Calculated properties

compound & symmetry & system & functional & remark & result \\
\hline
CaYPt4In2 & P-6m2 & (11-20) surface, 6.8 Å film & DFT (PBEsol) & - & surface energy per unit area 1.24 J/m2 \\
rhombohedral Ru$_{2}$Rh$_{2}$Co$_{3}$ & No. 160 & - & DFT (PBEsol) & - & density of electronic states g(E) within roughly 0.2 eV on either side of the Fermi level 1.206 states/eV per atom; spin polarization near the Fermi level -24.23 %; largest local spin magnetic moment μ$_{spin}$ 1.815 μ_B \\
orthorhombic TiRhPdCu & No. 47 & $\mathrm{Ti_{Cu}}^{0}$ defect, 32-atom host supercell, chemical potentials taken from the elemental phases & PET-MAD-S 1.6 (machine-learned potential) & - & formation energy -0.42 eV \\
orthorhombic CsSnF$_{3}$ & No. 62 & $\mathrm{V_{F}}^{0}$ defect (site 2 of 3), periodic cell with 40 atoms & DFT (r2SCAN) & - & mean radial displacement of the defect's first coordination shell (positive outward) -0.364 Å; maximum atomic displacement in the host lattice 0.365 Å \\
monoclinic NbTe$_{4}$ & No. 15 & $\mathrm{Fe_{Nb}}$ defect, on 1 of 6 sublattice sites & DFT (r2SCAN) & doubtful: it includes the strain energy of another functional's geometry & substitution energy E$_{sub}$ 2.47 eV \\
cubic WN$_{2}$ & No. 227 & $\mathrm{Nb_{W}}$ defect, on 1 of 8 sublattice sites & TASK & doubtful & total magnetization of the cell 0.183 μ_B; largest local spin magnetic moment μ$_{spin}$ 0.020 μ_B \\
orthorhombic Ag$_{2}$SiTe$_{3}$(010) surface & No. 36 & 11.4 Å thick & mTASK & - & conduction band minimum below the vacuum level 3.51 eV \\
rhombohedral CdHg$_{3}$Se$_{2}$Te$_{2}$(11-20) surface & No. 160 & 11.2 Å thick & BEEF-vdW & - & conduction band minimum below the vacuum level 4.82 eV \\
cubic TiMnRuAl(110) surface & No. 216 & 8.4 Å thick & rev-vdW-DF2 & - & electron work function 4.74 eV \\
tetragonal Cu$_{2}$VS$_{4}$ & No. 111 & 2D sheet, number of layers: 2 & HSE06+D3(BJ) & - & calculated electronic band gap 0.00 eV \\
triclinic YS$_{2}$ & No. 2 & - & DFT (PBEsol) & - & calculated electronic band gap 1.69 eV \\
tetragonal ScZr$_{2}$Zn$_{3}$ & No. 123 & - & PET-MAD-S 1.6 (machine-learned potential) & - & bulk modulus 92 GPa \\
Heusler ScPd$_{2}$Al & No. 225 & - & DFT (r2SCAN) & - & E$_{f}$ -0.98 eV per atom \\
tetragonal HfTi$_{2}$Ge$_{2}$ & No. 127 & $\mathrm{C_{i}}^{0}$ defect, 30-atom host supercell, chemical potentials taken from the elemental phases & PET-MAD-S 1.6 (machine-learned potential) & - & formation energy -0.07 eV \\
monoclinic BaCuAgO$_{2}$ & No. 15 & - & hybrid DFT (HSE06) & - & calculated electronic band gap 3.19 eV \\
tetragonal V$_{4}$Mo$_{4}$Cr(110) surface & No. 139 & 12.8 Å thick & MACE-MPA-0 (machine-learned potential) & - & surface energy per unit area 2.81 J/m2 \\